{"formula": "clean p(2×2)-reconstructed Ge(100) surface with asymmetric dimers", "case": "band of the antisymmetric N-C stretch of CH3 bonded to N (mixed with the rock of CH3 bonded to N; the lower in wavenumber of 2 such; one mode per cell) at the reacting site after the step Hf(NMe2)4 → Hf(NMe2)3* + NMe2*, 1.3 nm² cell", "xc": "r²SCAN+rVV10", "remark": "the product may have lower forms", "avg. bond length (stretching bonds) [Å]": 1.474, "interatomic force constant along the bond axis, from the Cartesian Hessian [eV/Å²]": 17.7, "proportion of the band due to the named motion [%]": 55}
{"formula": "AlTi2N", "sg": "No. 194", "case": "Cl bound to the Al vacancy, Cl next to 3 Ti, including the vacancy's formation, Cl taken from Cl2 gas, removed Al referred to the pure element", "xc": "PBEsol on rescaled r²SCAN geometries", "remark": "not checked against measurements", "dissolution energy neglecting zero-point vibrations [eV]": 1.24, "solution energy with zero-point vibrational energy (ZPVE) evaluated at the r2SCAN level [eV]": 1.27}
{"formula": "Zn substituting for Al at the (211) twin boundary in θ-CuAl2", "case": "2.71 solute atoms per nm²", "xc": "r²SCAN + Landauer transport", "remark": "this method missed its lab check on pure metals' clean boundaries; may include another fault beside the boundary; may not be converged", "segregation-induced change in GB specific resistance [fΩ m²]": 0.079, "RA product [fΩ m²]": 0.993, "average probability of electron reflection [%]": 48.6, "G/A (Landauer) [×10¹⁵ S/m²]": 0.4891}
{"formula": "the reaction Rh(MeCp)(chd)* → Rh(chd)* + (MeCp)* on Rh(111) precovered with 7.6 CO per nm²", "case": "1.57 nm² cell, chd: 1,3-cyclohexadiene", "xc": "RPBE//rev-vdW-DF2", "remark": "the clean surface's value is doubtful; the saddle is mainly another motion than the bond's breaking", "difference in gas-referenced transition-state energy between the covered and clean surfaces (covered − clean) [eV]": 0.41}
{"formula": "the gas-phase ligand exchange HfI4 + SiH(CH3)3 → HfHI3 + SiI(CH3)3", "xc": "ωB97X-D3(BJ)", "internuclear separation of the reacting Hf–I bond in the first reactant [Å]": 2.64, "Hf–I Mayer bond order in the first reactant (reacting bond)": 1.26, "Hirshfeld charge of Hf in the first reactant [e]": 0.39, "r(Si-H) for the reacting bond of reactant 2 [Å]": 1.49, "Mayer bond order in reactant 2 of the Si–H bond involved in the reaction": 0.94, "q_Hirshfeld(Si) in reactant 2 [e]": 0.36}
{"formula": "Ti substituting for Hf in a stack of amorphous HfO2 sandwiched between TiN(001) electrodes", "case": "8.7 Å from the electrode's outer plane at interface 2, in the amorphous HfO2, at a site bonded to 6 O, 8.6×10¹³ per cm²", "xc": "LAK", "remark": "one site in one model", "charge state q(EF = EF,electrode) [e]": -1, "ΔN_Bader of the electrode due to the defect (positive for electrons gained)": -0.45, "Q_Bader(Ti) [e]": 2.07}
{"formula": "interstitial O near the interface of amorphous Al2O3 on bixbyite In2O3(001)", "case": "0.0 Å into the amorphous Al2O3 from interface 2, bonded to 2 Al + 1 O at charge +2, bonded to 4 In at charge -2, Fermi level at the VBM of bixbyite In2O3, against O2 molecules", "xc": "HISS", "remark": "one site in one model; the defect moves or rebonds away from this site; not checked against measurements", "defect formation energy E_f for q = -2 [eV]": 7.54}
{"formula": "bare Mo(110)", "case": "band of the antisymmetric C-H stretch of CH2 bonded to C and three Mo (one mode per cell) at the reacting site after the step ZnEt2 → ZnEt* + Et*, 1.1 nm² cell", "xc": "r²SCAN+rVV10", "remark": "not checked against measurements; the product may have lower forms", "out-of-plane IR intensity per cell [km/mol]": 0.0}
{"formula": "Co_6 on fully CH3-terminated Si(111) (one CH3 on each top Si atom)", "case": "lowest heaped or upright form", "xc": "r²SCAN+rVV10", "remark": "may include a change of the surface itself; an atom lies within the surface; the lowest form lies wholly beneath the top layer", "min. distance to a surface silicon atom [Å]": 2.24, "cluster-projected net spin moment, Hirshfeld scheme [Bohr magnetons]": 2.7, "cluster/support interaction energy with the isolated cluster kept at its adsorbed geometry (positive for attraction) [eV]": 16.18}
{"formula": "reaction Al(CH3CH(CH2)CH3)(Cp)* → Al(Cp)* + CH3CH(CH2)CH3* on Al-terminated γ-TiAl(110)", "xc": "r²SCAN+rVV10//rev-vdW-DF2", "remark": "the same calculation in rev-vdW-DF2 missed its lab check; no saddle, as the path falls straight to the products; the slab's lower magnetic state isn't used", "top of the proposed energy profile, referenced to the adsorbed reactant [eV]": 0.13}
{"formula": "clean Al(111)", "case": "C atom (in C6H18N3Sn; bonded to 3 H and N; one of 6 alike) of reacted Sn(NMe2)4 (split into C6H18N3Sn (on Al) and C2H6N (on Al)), coverage 0.91 per nm²", "xc": "r²SCAN+rVV10", "remark": "other products may be lower", "minimum C–H bond length [Å]": 1.09, "C-H bond length (max) [Å]": 1.10, "carbon–nitrogen bond length [Å]": 1.46, "vertical offset Δz from the highest non-H atom of the pre-adsorption surface [Å]": 3.1}
{"formula": "amorphous Ga-Zn oxide (Ga:Zn = 1:5)", "case": "O atom (bonded to 1 Ga and 3 Zn; 3.54 Å from the defect) at interstitial H (charge +1; as a hydroxyl; nearest metals Zn at 2.4 Å, Zn at 2.5 Å, Zn at 2.6 Å, Zn at 2.8 Å and Zn at 2.8 Å)", "xc": "HSE06 on r²SCAN geometries", "remark": "such values missed their lab check; a learned potential made the glass", "¹⁷O NMR quadrupolar coupling parameter C_Q [MHz]": 2.57}